Calculated properties

[r2SCAN] luzonite-type Ga0.75Al0.25As, Ar_i, ordered alloy: shortest Ar–Al separation, defect charge 0 = 2.54 angstrom